Simulation summary

bare ruthenium(0001), reaction Ru(tmm)(CO)3 → C7H5O3Ru* + H* (by C-H scission; Ru(tmm)(CO)3 = tricarbonyl(trimethylenemethane)ruthenium) at a full inhibitor layer of hexafluoroacetylacetone (enol) (bound by Hhfac → C5HO2F6* + ½ H2; 2.5 per nm²), less one molecule per cell,, slab cell with a surface area of 1.57 nm² / r2SCAN+rVV10 (remark: the inhibitors move aside, over an unknown barrier) / C–Ru distance between the reacting atoms in the transition state: 2.07 Å